Simulation summary

Task: estimate the DFT-LDA result for parallel bilayer MoSe₂ on the sliding pathway with initial state AbA BcB and final state AbA CaC (anion sites in capitals, lowest plane first, at a biaxial strain of +2%) (remark: not checked against measurements).
Answer: shear-type domain boundary energy (Frenkel-Kontorova) 1.018 eV/nm, Frenkel-Kontorova tensile soliton energy 1.630 eV/nm and domain wall (DW) width (tensile type, Frenkel-Kontorova estimate) 5.04 nm

Task: estimate the optB86b-vdW result for R-stacked bilayer BN switching from Ab Bc to Ab Ca stacking by interlayer sliding (4 GPa out-of-plane compression, bottom-to-top site notation, anions capitalized) (remark: not checked against measurements; sensitive to the choice of valence shells).
Answer: shear-type domain boundary energy (Frenkel-Kontorova) 1.042 eV/nm, Frenkel-Kontorova tensile soliton energy 1.669 eV/nm and domain wall (DW) width (tensile type, Frenkel-Kontorova estimate) 7.48 nm

Task: estimate the r2SCAN+rVV10 result for bilayer α-In₂Se₃ (tetrahedral sides facing away from each other) sliding from AbBcA BaCcB to AbBcA CbAaC stacking (0.5 GPa out-of-plane compression, bottom-to-top site notation, anions capitalized) (remark: not checked against measurements; a layer's own planes slip at some shifts, so it may keep its form only by symmetry).
Answer: shear-type domain boundary energy (Frenkel-Kontorova) 0.783 eV/nm, Frenkel-Kontorova tensile soliton energy 1.427 eV/nm and domain wall (DW) width (tensile type, Frenkel-Kontorova estimate) 5.67 nm

Task: estimate the optB86b-vdW result for a bilayer of MoSSe (S-Mo-Se from the bottom) on MoSSe (Se-Mo-S from the bottom) sliding from AbA BcB to AbA CaC stacking (stacking listed bottom to top, anions in uppercase) (remark: not checked against measurements; sensitive to the choice of valence shells).
Answer: shear-type domain boundary energy (Frenkel-Kontorova) 0.947 eV/nm, Frenkel-Kontorova tensile soliton energy 1.521 eV/nm and domain wall (DW) width (tensile type, Frenkel-Kontorova estimate) 6.06 nm

Q: What does DFT-LDA give for parallel bilayer MoS₂ on the sliding pathway with initial state AbA BcB and final state AbA CaC (anion sites in capitals, lowest plane first, at a biaxial strain of +4%) (remark: not checked against measurements)?
A: The shear-type domain boundary energy (Frenkel-Kontorova) is 1.017 eV/nm, the Frenkel-Kontorova tensile soliton energy is 1.654 eV/nm and the domain wall (DW) width (tensile type, Frenkel-Kontorova estimate) is 4.90 nm.

Task: estimate the DFT-LDA result for a parallel InSe bilayer along the AbbA BccB → AbbA CaaC sliding path (anion sites in capitals, lowest plane first, at a biaxial strain of +4%) (remark: not checked against measurements).
Answer: shear-type domain boundary energy (Frenkel-Kontorova) 0.772 eV/nm, Frenkel-Kontorova tensile soliton energy 1.219 eV/nm and domain wall (DW) width (tensile type, Frenkel-Kontorova estimate) 4.38 nm

Task: estimate the rev-vdW-DF2 result for parallel bilayer WS₂ on the sliding pathway with initial state AbA BcB and final state AbA CaC (stacking listed bottom to top, anions in uppercase) (remark: not checked against measurements; sensitive to the choice of valence shells).
Answer: shear-type domain boundary energy (Frenkel-Kontorova) 0.992 eV/nm, Frenkel-Kontorova tensile soliton energy 1.577 eV/nm and domain wall (DW) width (tensile type, Frenkel-Kontorova estimate) 6.68 nm

Task: estimate the r2SCAN+rVV10 result for a stack of two antiparallel ZrSe₂ monolayers slipping from the AbC AcB to the AbC BaC stacking sequence (anion sites in capitals, lowest plane first, at a biaxial strain of -4%) (remark: not checked against measurements).
Answer: shear-type domain boundary energy (Frenkel-Kontorova) 0.663 eV/nm, Frenkel-Kontorova tensile soliton energy 1.086 eV/nm and domain wall (DW) width (tensile type, Frenkel-Kontorova estimate) 7.73 nm

Task: estimate the DFT-LDA result for a stack of two antiparallel SnS₂ monolayers slipping from the AbC AcB to the AbC BaC stacking sequence (anion sites in capitals, lowest plane first, at a biaxial strain of +2%) (remark: not checked against measurements).
Answer: shear-type domain boundary energy (Frenkel-Kontorova) 0.862 eV/nm, Frenkel-Kontorova tensile soliton energy 1.369 eV/nm and domain wall (DW) width (tensile type, Frenkel-Kontorova estimate) 4.54 nm

Q: What does rev-vdW-DF2 give for a stack of two antiparallel HfSe₂ monolayers slipping from the AbC AcB to the AbC BaC stacking sequence (8 GPa out-of-plane compression, bottom-to-top site notation, anions capitalized) (remark: not checked against measurements; sensitive to the choice of valence shells)?
A: The shear-type domain boundary energy (Frenkel-Kontorova) is 1.372 eV/nm, the Frenkel-Kontorova tensile soliton energy is 2.146 eV/nm and the domain wall (DW) width (tensile type, Frenkel-Kontorova estimate) is 3.24 nm.

Q: What does DFT-LDA give for parallel bilayer WSe₂ on the sliding pathway with initial state AbA BcB and final state AbA CaC (anion sites in capitals, lowest plane first, at a biaxial strain of +2%) (remark: not checked against measurements)?
A: The shear-type domain boundary energy (Frenkel-Kontorova) is 1.026 eV/nm, the Frenkel-Kontorova tensile soliton energy is 1.604 eV/nm and the domain wall (DW) width (tensile type, Frenkel-Kontorova estimate) is 5.52 nm.

Task: estimate the DFT-LDA result for an antiparallel bilayer of SnSe2 sliding from AbC AcB to AbC BaC stacking (at +2% biaxial strain, sites lettered from the bottom, anions in capitals) (remark: not checked against measurements).
Answer: shear-type domain boundary energy (Frenkel-Kontorova) 0.945 eV/nm, Frenkel-Kontorova tensile soliton energy 1.513 eV/nm and domain wall (DW) width (tensile type, Frenkel-Kontorova estimate) 3.80 nm

Q: What does DFT-LDA give for a stack of two antiparallel PtSe₂ monolayers slipping from the AbC AcB to the AbC BaC stacking sequence (anion sites in capitals, lowest plane first, at a biaxial strain of -4%) (remark: not checked against measurements)?
A: The shear-type domain boundary energy (Frenkel-Kontorova) is 0.878 eV/nm, the Frenkel-Kontorova tensile soliton energy is 1.556 eV/nm and the domain wall (DW) width (tensile type, Frenkel-Kontorova estimate) is 4.36 nm.

Q: What does DFT-LDA give for parallel-stacked bilayer H-MoTe₂ sliding from AbA BcB to AbA CaC (anion sites in capitals, lowest plane first, at a biaxial strain of -4%) (remark: not checked against measurements)?
A: The shear-type domain boundary energy (Frenkel-Kontorova) is 1.091 eV/nm, the Frenkel-Kontorova tensile soliton energy is 1.716 eV/nm and the domain wall (DW) width (tensile type, Frenkel-Kontorova estimate) is 6.10 nm.